Simulation summary

Task: estimate the transition-state theory on rev-vdW-DF2//r2SCAN+rVV10 result for bis(ethylcyclopentadienyl)ruthenium adsorbed on a full inhibitor layer of butylphosphonic acid (bound by BuPO3H2 + OH* → PC4H10O3* + H2O; 4.7 per nm²) on amorphous Ta₂O₅ surface with an OH density of 4.7 nm⁻² (supercell area of 1.27 nm²) (remark: not checked against measurements; one patch of a glass that a learned potential made; the slab has a lower form; with estimated vibrations).
Answer: log10 of the rate constant for non-dissociative desorption in s⁻¹ at 150 °C 12.1

Task: estimate the harmonic transition-state theory on rev-vdW-DF2 result for the dissociation of adsorbed Ti(CH₃)F₃ into adsorbed TiF₃ and CH₃ on the Al-terminated Al₃Ti(110) surface (remark: this method missed its lab check on barriers).
Answer: log10(k1/s⁻¹), forward step, T = 200 °C 4.0, log10(k1/s⁻¹), forward step, T = 300 °C 5.7, log10(k1/s⁻¹), forward step, T = 400 °C 6.9 and log10 of the reverse reaction rate per site in s⁻¹ at unit coverages and 300 °C 9.7

Task: estimate the RPBE on rescaled r2SCAN geometries result for the Ti-P pair (Ti on Cu's site and P on Cu's site) in Cu (space group Fm-3m) (108-site supercell, 4.45 Å apart, on lattice sites 4.37 Å apart, sharing 2 host neighbours) (remark: the same calculation in r2SCAN missed its lab check on indium's pairs in Cu and Ag).
Answer: pair binding energy (positive when binding is favorable) 0.039 eV

Task: estimate the r²SCAN result for an O atom (bonded to 3 In and 1 Zn; 3.56 Å from the defect) (the lower in shift of 2 such) at interstitial H (charge -1; as H on metal; nearest metals In at 1.7 Å, Ga at 1.9 Å, Ga at 2.9 Å, In at 3.4 Å and In at 3.5 Å) in non-crystalline InGaZnO₄ (remark: not checked against measurements; a learned potential made the glass; usually not the lowest form at this charge; without the cell's charged background, about 0.2 eV higher per unit of positive charge; with the core hole its sign may differ).
Answer: initial-state O 1s binding energy relative to the average for oxygen in the defect-free film -0.35 eV and O 1s BE shift (initial state only, same atom, defective minus pristine) 0.15 eV

Q: What does r²SCAN give for an O atom (neighbours Ga at 1.80 Å (which has 3 O), In at 2.20 Å (6 O), In at 2.22 Å (6 O); 2.91 Å from the defect) at an O vacancy (charge +1; the missing O was bonded to 1 In and 2 Ga; nearest metals Ga at 1.7 Å, In at 2.1 Å, Ga at 2.4 Å, Ga at 2.7 Å and Ga at 3.5 Å) in amorphous In-Ga oxide (In:Ga = 3:1) (remark: not checked against measurements; a learned potential made the glass; this form is never the stable one in HSE06)?
A: The isotropic ¹⁷O hyperfine constant a_iso is -50.4 MHz, the smallest-magnitude ¹⁷O A-tensor principal component is -29.3 MHz, the intermediate-magnitude principal value of the ¹⁷O hyperfine tensor is -30.0 MHz and the largest-magnitude ¹⁷O A-tensor principal component is -91.9 MHz.

Q: What does r2SCAN+rVV10 give for the reaction BuSH → SBu* + H* (by S-H scission, with the H going to the surface's O; BuSH = butanethiol) on Mo(110)-(2×1)-O (0.5 ML, threefold hollow sites) (supercell area of 1.12 nm²) (remark: this method missed its lab check on barriers)?
A: The activation energy from the adsorbed state is 0.29 eV and the energy of the transition state with respect to the separated reactants is -1.15 eV.

Q: What does RPBE ΔSCF on r2SCAN+rVV10 geometries give for a W atom (in F5W; bonded to 5 F, and to Co of the surface) of reacted WF6 (split into F5W (on Co and Si) and F (on Si)) on CoSi₂(111) without adsorbates, its outer trilayer consisting of one Co plane between two Si planes (surface coverage 0.91 nm⁻²) (remark: not checked against measurements; other products may be lower; less sure for a transition metal in a compound)?
A: The tungsten 4f7/2 core-electron binding energy shift (ΔCEBE) from W bonded to 6 F in gaseous WF₆, after addition of the work function of the surface without adsorbate is -6.47 eV.

Q: What does RPBE-D3//r2SCAN+rVV10 give for trisilylamine adsorbed on 4H-SiC(0001), with one OH on each top Si atom (adsorbed as the whole molecule, 1.02 per square nanometre) (remark: not checked against measurements; an idealized termination)?
A: The energy of adsorption, negative when adsorption is favorable is -0.46 eV.